Computed values

rev-vdW-DF2 run on NbWSe2Te2 (P3m1), +2.4% uniaxial strain along [1-100] finished: density of states N(E) averaged over approximately EF ± 0.2 eV = 0.566 states/eV per atom, energy relative to the unstrained structure = 4.907 meV atom⁻¹, uniaxial stress (tension positive) = 2.887 GPa
PBEsol run on TaOSe (Pmn2_1, No. 31) finished: density of states N(E) averaged over approximately EF ± 0.2 eV = 0.570 states/eV per atom
PBEsol run on VRh2Sn (I4/mmm, No. 139), under biaxial strain of -0.5% in the (001) plane finished: density of states N(E) averaged over approximately EF ± 0.2 eV = 0.814 states/eV per atom, average band velocity magnitude at EF = 2.231 10⁵ m/s, degree of spin polarisation around EF = 71.31 %, maximum local spin moment = 1.020 Bohr magnetons, energy relative to the unstrained structure = 0.713 meV atom⁻¹, mean in-plane normal stress in the tension-positive convention = -1.468 GPa
WC run on SnSeTe, sheet, at the lattice parameters of WSeTe finished: density of states N(E) averaged over approximately EF ± 0.2 eV = 0.359 states/eV per atom
WC run on LaRu2Ge2 (I4/mmm, No. 139), under biaxial strain of +2% in the (110) plane finished: density of states N(E) averaged over approximately EF ± 0.2 eV = 0.483 states/eV per atom
r2SCAN run on ordered Pd2Ge0.5Sn0.5 (P-6m2, No. 187), pressure: 7.5 GPa finished: density of states N(E) averaged over approximately EF ± 0.2 eV = 0.414 states/eV per atom
r2SCAN+D3(BJ) run on HfSnTe3S (Pm, No. 6), applied [010]–[100] shear of +4.5% (remark: doubtful) finished: density of states N(E) averaged over approximately EF ± 0.2 eV = 0.191 states/eV per atom
r2SCAN run on CGeSi6 (P3m1, No. 156) finished: density of states N(E) averaged over approximately EF ± 0.2 eV = 0.082 states/eV per atom
r2SCAN run on Hf2CSi (Pmc2_1, No. 26) finished: density of states N(E) averaged over approximately EF ± 0.2 eV = 0.200 states/eV per atom
WC run on AuInS2, sheet (remark: doubtful) finished: density of states N(E) averaged over approximately EF ± 0.2 eV = 0.121 states/eV per atom
r2SCAN run on NbFe3 (Fm-3m, No. 225) finished: density of states N(E) averaged over approximately EF ± 0.2 eV = 0.654 states/eV per atom, average band velocity magnitude at EF = 4.146 10⁵ m/s, degree of spin polarisation around EF = 20.47 %, maximum local spin moment = 2.781 Bohr magnetons
PBE run on AuSe2 (Pnnm, No. 58) finished: density of states N(E) averaged over approximately EF ± 0.2 eV = 0.486 states/eV per atom, ħω_p (directional average) = 4.085 eV, bulk resistivity × MFP, directional mean = 18.01 10⁻¹⁶ Ω m²
PBE run on β-AgMgSb finished: density of states N(E) averaged over approximately EF ± 0.2 eV = 0.297 states/eV per atom
LDA run on Heusler Co2FeSn (remark: doubtful: the average over energy may be far from the value at the Fermi level itself, and can even change the other way) finished: density of states N(E) averaged over approximately EF ± 0.2 eV = 1.565 states/eV per atom, average band velocity magnitude at EF = 1.746 10⁵ m/s, degree of spin polarisation around EF = -74.28 %
PBEsol run on perovskite Sc3AlN, at the lattice parameters of Sc3InN finished: density of states N(E) averaged over approximately EF ± 0.2 eV = 0.451 states/eV per atom
LDA run on CeCuZn (Imm2, No. 44) finished: density of states N(E) averaged over approximately EF ± 0.2 eV = 2.101 states/eV per atom, degree of spin polarisation around EF = 44.52 %, maximum local spin moment = 0.394 Bohr magnetons